{"formula": "rhombohedral lanthanum aluminate", "sg": "#167", "case": "substitutional Hf impurity at the Al site adjacent to a substitutional Ca impurity at the La site, most favourable atomic arrangement for each defect charge", "xc": "DD-r²SCAN", "remark": "rough, as the host's stress is far from linear; the supercell may bias an open shell's anisotropy; not checked against measurements", "dE_f/dε_∥ ((001) biaxial strain, tension positive, charge state +1, EF = E_VBM) [meV/%]": -310, "strain derivative of the defect formation energy for uniaxial stress along [100] (tensile strain positive), charge state +1, EF at the VBM, minimum over defect orientations [meV/%]": -101, "formation energy change per unit tensile strain under [100] uniaxial stress, highest value over orientations, q = +1, EF at the valence band maximum [meV/%]": -49}